DFT results

PBEsol on rescaled r2SCAN geometries run on NiAl (No. 221), free-standing wire, 0.86 nm across and running along [110],, 20 atoms/cell, cell formula Al10Ni10 (remark: this method missed its lab check on elements' work functions) finished: work function = 4.39 eV
optB88-vdW on rev-vdW-DF2 geometries run on Si(111) with every atop Si site capped by one H atom, ordered monolayer of the alkene C13H26 (Si-H* + R-CH=CH2 → Si-CH2CH2R*, R = undecyl) (remark: not checked against measurements; a small difference, which magnifies errors) finished: energy change per molecule added on taking the packing density from 3.13 to 3.91 per nm² (negative if energy is released) = -2.8 eV, energy change per molecule added on taking the packing density from 3.91 to 5.21 per nm² (negative if energy is released) = -0.2 eV
optB88-vdW//rev-vdW-DF2 run on BF3* on Rh(111) (remark: the same calculation in rev-vdW-DF2 missed its lab check on binding energies) finished: free energy of adsorption with harmonic vibrational contributions at 200 °C and 10 Pa = 0.75 eV, free energy of adsorption with harmonic vibrational contributions at 300 °C and 10 Pa = 0.95 eV, free energy of adsorption with harmonic vibrational contributions at 400 °C and 10 Pa = 1.15 eV
r2SCAN + T-matrix and Boltzmann transport run on zincblende BP, Cu in an interstitial position (Cu_i), 1×10²⁰ cm⁻³ of defects in the +1 charge state, neglecting phonon-carrier scattering (remark: this method missed its lab check on dopants that give free carriers) finished: lattice thermal conductivity at room temperature with defect scattering from force-constant changes only (defect mass neglected) = 295 W m⁻¹ K⁻¹
HSE06 hybrid DFT run on cubic BAs (F-43m), Mg on B's site, with the pure elements as reservoirs (remark: not checked against measurements) finished: E_form (E_F at midgap) = 2.53 eV, thermodynamically stable charge state at E_F = E_VBM + E_g/2 = -1 e, energy of formation for net charge 0 with the electron chemical potential at the VBM = 3.01 eV, energy of formation for net charge -1 with the electron chemical potential at the VBM = 3.45 eV
LC-ωPBE-D3(BJ)/SMD//B3LYP-D4 run on Hf–O bond cleavage in Hf(OH)3-OHf(OH)3 (a cluster model of HfO2) by F⁻ in aqueous solution, no further explicit waters, etchant at 1 mol/L, an alternative to the lowest path found, a path on which the metal first binds the new group (remark: this method missed its lab check; the metal has fewer neighbors than in many solids, so may react far more easily than its film; the metal may hold too few waters; with so few waters the separated reactants lie too high, so the etchant seems too reactive; ωB97M-V's barriers on metals are below measured ones; forms with a further bridge, which can be much lower, were left out) finished: effective activation Gibbs energy at 25 °C (maximum rise above the lowest preceding minimum, reactants included) = 115.8 kJ/mol
RPBE-D3//r2SCAN+rVV10 run on octafluorocyclobutane adsorbed on bare α-Al2O3(0001), non-dissociative adsorption, θ = 0.73 nm⁻² (remark: not checked against measurements) finished: electronic adsorption energy ΔE_ads, exothermic negative = -0.35 eV
rev-vdW-DF2//r2SCAN+rVV10 run on bare Ru(0001), reaction Hf(NMe2)4 → C8H23HfN4* + H* (by C-H scission; Hf(NMe2)4 = tetrakis(dimethylamido)hafnium) at a full inhibitor layer of 3-hexyne (bound by hexyne → C6H9* + ½ H2; 3.2 per nm²), 1.57 nm² cell (remark: not checked against measurements) finished: TS energy relative to separated reactants = 1.26 eV, E_a from the adsorbed state = 2.00 eV, TS energy on the inhibited surface relative to that on the uninhibited surface, each at its best site = 4.09 eV
optB88-vdW//rev-vdW-DF2 run on elementary step CH3CH2CH3* + * → CH3CHCH3* + H* on NiSi2(111) with Si termination (remark: the same calculation in rev-vdW-DF2 missed its lab check) finished: forward activation barrier from the adsorbed reactant = 1.54 eV, E_TS − E(gas-phase reactant) = 1.18 eV
r2SCAN on HSE06 geometries run on β-Si3N4, Mg–O defect pair (Mg_Si–O_N), charge 0, spin 1/2, on the N site with 3 Si at a mean 1.74 Å, about C1 symmetry, nucleus: N with 3 Si at 1.74 to 1.76 Å, 2.79 Å from the atom with the most spin (remark: in a test radical the isotropic part was over 25% off the all-electron value) finished: ¹⁴N Fermi contact hyperfine constant = 8.59 MHz, axial part b of the ¹⁴N hyperfine interaction (A∥ = a_iso + 2b) = 4.96 MHz
scalar-relativistic r2SCAN run on two-atom system of uncharged O and Ta in free space, lowest-lying state found, unrestricted orbitals finished: expectation value of the total spin-squared operator S² at r = 1.1 Å = 1.43, expectation value of the total spin-squared operator S² at r = 1.2 Å = 1.28, expectation value of the total spin-squared operator S² at r = 1.3 Å = 1.21, expectation value of the total spin-squared operator S² at r = 1.4 Å = 1.20, expectation value of the total spin-squared operator S² at r = 1.5 Å = 1.22
RPBE//rev-vdW-DF2 run on the reaction CHCHC(CHC)CHC* → CCHC(CHC)CHC* + H* on Ni(111) finished: forward activation barrier from the adsorbed reactant = 0.65 eV
GGA-PBEsol run on AuIn2 (Fm-3m) (remark: not checked against measurements) finished: (ħω_p)² = 54.5 eV²
r2SCAN meta-GGA run on non-crystalline In–Ga–Zn oxide with [In]:[Ga]:[Zn] = 10:1:1, O atom (bonded to 4 In; 2.98 Å from the defect) at an O vacancy (charge +2; the missing O was bonded to 3 In and 1 Zn; nearest metals Zn at 2.1 Å, In at 2.2 Å, In at 2.3 Å, In at 2.3 Å and Ga at 3.4 Å) (remark: not checked against measurements; a learned potential made the glass; without the cell's charged background, about 0.2 eV higher per unit of positive charge; with the core hole its sign may differ) finished: O 1s binding energy shift in the initial-state approximation, relative to the O mean in the pristine film = 0.17 eV, defect-induced initial-state shift in the O 1s binding energy of the same atom = 0.03 eV
rev-vdW-DF2 run on GaN(0001), with H on three in four of the top Ga atoms, band of the bend of GaH bonded to three N (9 modes per cell), 1.0 nm² supercell (remark: not checked against measurements; the slab has an unscreened polarization field) finished: IR intensity per cell with the field normal to the surface = 0.0 km/mol
a collision-limit estimate on ωB97M-V//PBE0-D3(BJ) run on gas-phase reaction Ti(NH2)(NMe2)3 → Ti(NMe2)3 + NH2 (remark: not checked against measurements) finished: log10 of the upper-bound first-order rate constant (s⁻¹) in the high-pressure limit at 200 °C = -22.6, log10 of the upper-bound first-order rate constant (s⁻¹) in the high-pressure limit at 300 °C = -15.7, log10 of the upper-bound first-order rate constant (s⁻¹) in the high-pressure limit at 400 °C = -10.8